* Fe3Se4 (triiron tetraselenide) (R-3, #148): PBEsol+DMFT largest long-lived d-shell local moment in the paramagnetic state 0.892 Bohr magnetons, max. instantaneous d moment 1.945 Bohr magnetons
* MnRhNiGa (F-43m, #216): PBEsol+DMFT largest long-lived d-shell local moment in the paramagnetic state 3.735 Bohr magnetons, max. instantaneous d moment 3.866 Bohr magnetons
* V4CuTe8 (001) surface (F-43m, #216), 10.7 Å slab: PBEsol+DMFT largest long-lived d-shell local moment in the paramagnetic state 1.897 Bohr magnetons, max. instantaneous d moment 2.499 Bohr magnetons
* LiMnO2 (Fddd), Mg substituting for Li, 1 in 8: PBEsol+DMFT largest long-lived d-shell local moment in the paramagnetic state 4.788 Bohr magnetons, max. instantaneous d moment 4.808 Bohr magnetons
* InCr4CoSe8 (F-43m, #216), neutral Cu at an interstitial site, supercell size: 28 atoms: PBEsol+DMFT largest long-lived d-shell local moment in the paramagnetic state 3.354 Bohr magnetons, max. instantaneous d moment 3.572 Bohr magnetons
* TiAgAl2 (P4/mmm, #123), neutral Ti-on-Al antisite defect, supercell size: 32 atoms: PBEsol+DMFT largest long-lived d-shell local moment in the paramagnetic state 0.389 Bohr magnetons, max. instantaneous d moment 1.696 Bohr magnetons
* Ti4SnN2O (P-6m2, #187), neutral missing Ti atom (6-fold site), supercell size: 32 atoms: PBEsol+DMFT largest long-lived d-shell local moment in the paramagnetic state 0.179 Bohr magnetons, max. instantaneous d moment 1.566 Bohr magnetons
* D022 vanadium trialuminide, substitutional W on the Al site (site 2 of 2), with 16.7% tungsten: PBEsol+DMFT largest long-lived d-shell local moment in the paramagnetic state 0.292 Bohr magnetons, max. instantaneous d moment 1.864 Bohr magnetons
* Heusler TiCo2Al (Fm-3m, #225): PBEsol+DMFT largest long-lived d-shell local moment in the paramagnetic state 0.355 Bohr magnetons, max. instantaneous d moment 1.582 Bohr magnetons
* Cr2AgS4 (I41/amd, #141): PBEsol+DMFT largest long-lived d-shell local moment in the paramagnetic state 2.907 Bohr magnetons, max. instantaneous d moment 3.183 Bohr magnetons
* FePt3 (P4/mmm), Ag substituting for Pt (site 1 of 2), 1 in 24: PBEsol+DMFT largest long-lived d-shell local moment in the paramagnetic state 2.908 Bohr magnetons, max. instantaneous d moment 3.047 Bohr magnetons
* Cs2PdNiH6 (P-3m1): PBEsol+DMFT largest long-lived d-shell local moment in the paramagnetic state 0.032 Bohr magnetons, max. instantaneous d moment 0.973 Bohr magnetons
* Co3NiCu2 (Pm, #6): PBEsol+DMFT largest long-lived d-shell local moment in the paramagnetic state 1.278 Bohr magnetons, max. instantaneous d moment 1.730 Bohr magnetons, mass enhancement m*/m 3.632
* AgFeZr2F11 (C2/m, #12), substitutional Lu on the Zr site, 1/4 substitution: PBEsol+DMFT largest long-lived d-shell local moment in the paramagnetic state 3.889 Bohr magnetons, max. instantaneous d moment 3.903 Bohr magnetons
* Ti2AlC MAX phase (P63/mmc): PBEsol+DMFT largest long-lived d-shell local moment in the paramagnetic state 0.069 Bohr magnetons, max. instantaneous d moment 1.554 Bohr magnetons
* Hf3MnN (Cmcm, #63): PBEsol+DMFT largest long-lived d-shell local moment in the paramagnetic state 0.685 Bohr magnetons, max. instantaneous d moment 2.081 Bohr magnetons, mass enhancement m*/m 1.258
* CrMn2AuN (P2, #3): PBEsol+DMFT largest long-lived d-shell local moment in the paramagnetic state 3.191 Bohr magnetons, max. instantaneous d moment 3.437 Bohr magnetons
* Ba2LaRuO6 (R-3, #148): PBEsol+DMFT largest long-lived d-shell local moment in the paramagnetic state 2.411 Bohr magnetons, max. instantaneous d moment 2.720 Bohr magnetons
* Ni2As (Fm-3m, #225), substitutional Ga on the As site, with 25% gallium: PBEsol+DMFT largest long-lived d-shell local moment in the paramagnetic state 0.088 Bohr magnetons, max. instantaneous d moment 1.000 Bohr magnetons
* Mn2HfZr2S8 (C2/m): PBEsol+DMFT largest long-lived d-shell local moment in the paramagnetic state 4.752 Bohr magnetons, max. instantaneous d moment 4.779 Bohr magnetons
* Ca3Cu2Mn2Sb4 (P-3m1): PBEsol+DMFT largest long-lived d-shell local moment in the paramagnetic state 3.850 Bohr magnetons, max. instantaneous d moment 3.946 Bohr magnetons
* hexagonal perovskite barium nickelate, substitutional Si on the O site, 1/18 substitution: PBEsol+DMFT largest long-lived d-shell local moment in the paramagnetic state 0.949 Bohr magnetons, max. instantaneous d moment 1.337 Bohr magnetons
* ZrCo4Pd (F-43m, #216), neutral Zr-on-Pd antisite defect, supercell size: 24 atoms: PBEsol+DMFT largest long-lived d-shell local moment in the paramagnetic state 0.537 Bohr magnetons, max. instantaneous d moment 1.531 Bohr magnetons
* Cs2InCrI6 (Fm-3m, #225): PBEsol+DMFT (remark: not the ground state) largest long-lived d-shell local moment in the paramagnetic state 3.613 Bohr magnetons, max. instantaneous d moment 3.779 Bohr magnetons
* Ti2Cr2C3 (R-3m): PBEsol+DMFT largest long-lived d-shell local moment in the paramagnetic state 0.287 Bohr magnetons, max. instantaneous d moment 1.912 Bohr magnetons, mass enhancement m*/m 1.244
* LiMgFeO3 (C2): PBEsol+DMFT largest long-lived d-shell local moment in the paramagnetic state 4.703 Bohr magnetons, max. instantaneous d moment 4.730 Bohr magnetons
* Cr7Ge (R-3m), close pair: PBEsol+DMFT largest long-lived d-shell local moment in the paramagnetic state 0.176 Bohr magnetons, max. instantaneous d moment 1.944 Bohr magnetons
* hexagonal Gd2O3 (P-3m1), Mo substituting for Gd, 1 in 12: PBEsol+DMFT largest long-lived d-shell local moment in the paramagnetic state 2.725 Bohr magnetons, max. instantaneous d moment 2.908 Bohr magnetons
* Ni2SiO4 (nickel orthosilicate) (Fd-3m, #227), substitutional C on the O site, with 12.5% carbon: PBEsol+DMFT largest long-lived d-shell local moment in the paramagnetic state 1.879 Bohr magnetons, max. instantaneous d moment 1.911 Bohr magnetons
* Sr3MnN3 (P63/m, #176), substitutional B on the N site, 1/12 substitution: PBEsol+DMFT largest long-lived d-shell local moment in the paramagnetic state 2.006 Bohr magnetons, max. instantaneous d moment 2.457 Bohr magnetons
* Ti4Cu2O (Fd-3m, #227), substitutional B on the O site, 1/4 substitution: PBEsol+DMFT largest long-lived d-shell local moment in the paramagnetic state 0.439 Bohr magnetons, max. instantaneous d moment 1.696 Bohr magnetons
* Ba2FeWO6 (Fm-3m, #225), substitutional Cu on the Fe site, 1/4 substitution: PBEsol+DMFT largest long-lived d-shell local moment in the paramagnetic state 3.817 Bohr magnetons, max. instantaneous d moment 3.847 Bohr magnetons